Calculated properties

* AtBiCl₄ (space group C2/c, No. 15): r2SCAN+rVV10 average volume of bismuth atoms by Bader partitioning 20.4 Å^3, average volume of astatine atoms by Bader partitioning 48.5 Å^3, average volume of chlorine atoms by Bader partitioning 32.8 Å^3
* F₅Mn₆O₇ (space group C2, No. 5): r2SCAN+U average volume of manganese atoms by Bader partitioning 7.8 Å^3, average volume of oxygen atoms by Bader partitioning 12.4 Å^3, average volume of fluorine atoms by Bader partitioning 11.9 Å^3
* strontium silver aluminum fluoride SrAgAlF₆ (space group P3̄1c, No. 163): r²SCAN average volume of silver atoms by Bader partitioning 20.4 Å^3, average volume of strontium atoms by Bader partitioning 17.9 Å^3, average volume of aluminum atoms by Bader partitioning 3.0 Å^3, average volume of fluorine atoms by Bader partitioning 15.0 Å^3
* Sc3Pd2In3 (space group P-62m): r²SCAN average volume of scandium atoms by Bader partitioning 11.6 Å^3, average volume of palladium atoms by Bader partitioning 24.4 Å^3, average volume of indium atoms by Bader partitioning 26.2 Å^3
* PbBeGeO4 (space group Cm): r²SCAN average volume of lead atoms by Bader partitioning 23.1 Å^3, average volume of beryllium atoms by Bader partitioning 1.4 Å^3, average volume of germanium atoms by Bader partitioning 7.8 Å^3, average volume of oxygen atoms by Bader partitioning 15.4 Å^3
* C₁₂H₃₀IN₆NaO₆ (space group R3̄, No. 148): r2SCAN+rVV10 average volume of sodium atoms by Bader partitioning 8.5 Å^3, average volume of carbon atoms by Bader partitioning 6.1 Å^3, average volume of oxygen atoms by Bader partitioning 16.1 Å^3, average volume of nitrogen atoms by Bader partitioning 14.4 Å^3, average volume of hydrogen atoms by Bader partitioning 4.8 Å^3, average volume of iodine atoms by Bader partitioning 52.8 Å^3
* CsHg2AuBr8 (space group P-1): r2SCAN+rVV10 average volume of cesium atoms by Bader partitioning 40.8 Å^3, average volume of mercury atoms by Bader partitioning 25.9 Å^3, average volume of gold atoms by Bader partitioning 20.2 Å^3, average volume of bromine atoms by Bader partitioning 36.8 Å^3
* magnesium iridium aluminum silicide Mg₃IrAl₃Si₂ (space group P6̄2m, No. 189): r²SCAN average volume of magnesium atoms by Bader partitioning 6.0 Å^3, average volume of iridium atoms by Bader partitioning 39.7 Å^3, average volume of aluminum atoms by Bader partitioning 8.4 Å^3, average volume of silicon atoms by Bader partitioning 35.0 Å^3
* AsTe (space group P1̄, No. 2): r2SCAN+rVV10 average volume of arsenic atoms by Bader partitioning 23.9 Å^3, average volume of tellurium atoms by Bader partitioning 38.5 Å^3
* BrITh (space group P3m1, No. 156): r2SCAN+rVV10 average volume of thorium atoms by Bader partitioning 26.7 Å^3, average volume of iodine atoms by Bader partitioning 38.1 Å^3, average volume of bromine atoms by Bader partitioning 33.0 Å^3
* intermetallic Hf₃Ni₂PtZn₃ (space group P6̄2m, No. 189): r²SCAN average volume of hafnium atoms by Bader partitioning 14.1 Å^3, average volume of nickel atoms by Bader partitioning 17.5 Å^3, average volume of platinum atoms by Bader partitioning 21.6 Å^3, average volume of zinc atoms by Bader partitioning 14.3 Å^3
* O₆P₂Yb (space group Cc, No. 9): r²SCAN average volume of ytterbium atoms by Bader partitioning 15.7 Å^3, average volume of phosphorus atoms by Bader partitioning 2.9 Å^3, average volume of oxygen atoms by Bader partitioning 16.1 Å^3
* STe₅Y₆ (space group C2/m, No. 12): r2SCAN+rVV10 average volume of yttrium atoms by Bader partitioning 17.1 Å^3, average volume of tellurium atoms by Bader partitioning 40.2 Å^3, average volume of sulfur atoms by Bader partitioning 29.0 Å^3
* tantalum ruthenium aluminum boride Ta₂Ru₅AlB₂ (space group P4/mbm, No. 127): r²SCAN average volume of tantalum atoms by Bader partitioning 12.8 Å^3, average volume of ruthenium atoms by Bader partitioning 16.4 Å^3, average volume of aluminum atoms by Bader partitioning 5.1 Å^3, average volume of boron atoms by Bader partitioning 7.1 Å^3
* RbLiInI3 (space group P21/m): r2SCAN+rVV10 average volume of rubidium atoms by Bader partitioning 29.6 Å^3, average volume of lithium atoms by Bader partitioning 4.1 Å^3, average volume of indium atoms by Bader partitioning 34.2 Å^3, average volume of iodine atoms by Bader partitioning 55.5 Å^3
* cesium yttrium fluoride Cs₃YF₇ (space group Cm, No. 8): r²SCAN average volume of cesium atoms by Bader partitioning 36.9 Å^3, average volume of yttrium atoms by Bader partitioning 12.1 Å^3, average volume of fluorine atoms by Bader partitioning 17.5 Å^3